## NaMnF4 (P21/c)
r2SCAN+U+rVV10 results
formation energy from the elements: -2.9 eV/atom

## BaCoSiO4 (Cc)
r2SCAN+U results
theoretical bandgap: 3.3 eV

## PdCs$_2$Se$_4$ (C2/m)
an optimally tuned hybrid with spin-orbit coupling results
theoretical bandgap: 1.7 eV

## IrNa$_2$O$_4$ (P2/c)
r2SCAN results
magnetization M: 0.0 μB per atom

## nickel tungsten oxide (NiWO$_4$) (P2/c)
r2SCAN results
calculated density: 8.00 g cm⁻³

## thulium orthoferrite (TmFeO$_3$) (Pnma)
HSE06 results
remark: 4f moments left out
largest local moment: 3.97 Bohr magnetons
spontaneous magnetization: 0.00 T
energy by which FM order is favored over the best competing order: -186 meV per magnetic atom
observed: saturation magnetisation = 0.014 T (orthorhombically distorted perovskite)

## NiCe$_3$Sb$_6$ (C2/m)
r2SCAN results
volume per atom: 27 Å^3/atom

## disodium hexachloropalladate (Na$_2$PdCl$_6$) (R-3)
r2SCAN results
volume per atom: 24 Å^3/atom

## chromium germanium tritelluride (CrGeTe$_3$) (R-3)
HSE06 results
theoretical smallest valence-to-conduction band separation at the same k-point: 1.34 eV

## OsNaCs$_2$O$_6$ (Fmm2)
r2SCAN results
remark: the magnetic order is undecided
largest local moment: 0.81 Bohr magnetons
spontaneous magnetization: 0.00 T
energy by which FM order is favored over the best competing order: 0.0 meV per magnetic atom

## NiK$_2$Cl$_6$ (P6$_3$mc)
r2SCAN+rVV10 results
volume per atom: 24 Å^3/atom

## Cs2PdBi2 (Cmcm)
HSE06 results
theoretical bandgap: 0.9 eV

## NaCoO2 (Pna21)
r2SCAN+rVV10 results
magnetization M: 0.0 μB per atom

## Mn$_2$Li$_2$OSe$_2$ (I4/mmm)
r2SCAN results
formation energy from the elements: -1.4 eV/atom

## NOCl$_2$ (P-1)
r2SCAN+D3 results
calculated density: 1.89 g cm⁻³

## Sr3(BO3)P (P63/mmc)
HSE06 results
theoretical bandgap: 2.9 eV